HoAgTe2 (P-421m, #113), hole-type charge carriers by r2SCAN + spin-orbit coupling (remark: The undoped crystal's own electrons and holes change the coefficient by 10 μV/K or more up to 10¹⁸ per cm³ at 900 K, and the second set's often at heavier doping and lower temperature too. Those values hang on the gap, and on giving electrons and holes the same relaxation time. r2SCAN usually makes a gap too narrow. In the DFT code and without spin-orbit coupling, HSE06 gives these bands a gap of 1.42 eV) → peak τ-scaled power factor σS²/τ at room temperature 5.9 ×10¹⁰ W/(m K² s), peak τ-scaled power factor σS²/τ at 600 K 23 ×10¹⁰ W/(m K² s), peak τ-scaled power factor σS²/τ at 900 K 47 ×10¹⁰ W/(m K² s)
double perovskite Pr2CoTiO6 by r2SCAN+U and HSE06 → ωLO,max 681 cm⁻¹
24R-SiC, at T = 300 K by r2SCAN meta-GGA → lattice thermal conductivity along the a axis within a single 100 nm grain 99 W/m·K, grain-interior phonon thermal conductivity parallel to b at 100 nm grain size 99 W/m·K, c-axis κph within one 100 nm crystallite 67 W/m·K
AgCuAl2Te4 (I-42m, #121), hole-type charge carriers by r2SCAN + spin-orbit coupling (remark: The undoped crystal's own electrons and holes change the coefficient by 10 μV/K or more up to 10¹⁸ per cm³ at 900 K, and the second set's often at heavier doping and lower temperature too. Those values hang on the gap, and on giving electrons and holes the same relaxation time. r2SCAN usually makes a gap too narrow. HSE06 gives these bands a gap of 1.30 eV) → thermoelectric power at 600 K and a carrier density of 1e+18 cm⁻³ 548 μV/K, thermoelectric power at 600 K and a carrier density of 1e+19 cm⁻³ 356 μV/K, thermoelectric power at 600 K and a carrier density of 1e+20 cm⁻³ 195 μV/K, thermoelectric power at 600 K and a carrier density of 1e+21 cm⁻³ 87 μV/K
Sr3NbO6 (P21/c, #14) by r2SCAN meta-GGA → shortest Nb–O distance 1.98 angstrom, shortest Sr–O distance 2.43 angstrom
RbSrPO4 (Pnma, #62), n-type conduction by r2SCAN + spin-orbit coupling → thermoelectric power at 900 K and a carrier density of 1e+18 cm⁻³ -535 μV/K, thermoelectric power at 900 K and a carrier density of 1e+19 cm⁻³ -338 μV/K, thermoelectric power at 900 K and a carrier density of 1e+20 cm⁻³ -156 μV/K
CuCrSbO6 (P42nm, #102), at T = 600 K by r2SCAN+U → phonon frequency below which 50% of the heat is carried for a grain size of 100 nm 108 cm⁻¹, phonon frequency below which 90% of the heat is carried for a grain size of 100 nm 273 cm⁻¹
BaRuIrO6 (P312, #149), at T = 300 K by r2SCAN meta-GGA → lattice thermal conductivity along the a axis 6.6 W/m·K, κL,b 6.6 W/m·K, κ_lat (c axis) 2.6 W/m·K
Ti2CN (R-3m, #166) by r2SCAN meta-GGA → critical temperature for superconductivity with Coulomb parameter μ* = 0.10 3.8 K, critical temperature for superconductivity with Coulomb parameter μ* = 0.16 0.88 K
CuCoFeF6 (P42nm, #102), at T = 300 K by r2SCAN+U → median free path of the heat carriers 5.9 nm, κ-weighted median phonon speed 2.6 km s⁻¹, median relaxation time of heat-carrying phonons 1.9 ps
Mg6Ge2Si (Immm, #71), at T = 300 K by r2SCAN meta-GGA → lattice thermal conductivity along the a axis within a single 100 nm grain 5.0 W/m·K, grain-interior phonon thermal conductivity parallel to b at 100 nm grain size 4.8 W/m·K, c-axis κph within one 100 nm crystallite 4.0 W/m·K
Ca2Mg2GeSi (P4mm, #99), hole-type charge carriers by HSE06 + spin-orbit coupling → thermoelectric power at 900 K and a carrier density of 1e+18 cm⁻³ 61 μV/K, thermoelectric power at 900 K and a carrier density of 1e+19 cm⁻³ 179 μV/K, thermoelectric power at 900 K and a carrier density of 1e+20 cm⁻³ 269 μV/K, thermoelectric power at 900 K and a carrier density of 1e+21 cm⁻³ 94 μV/K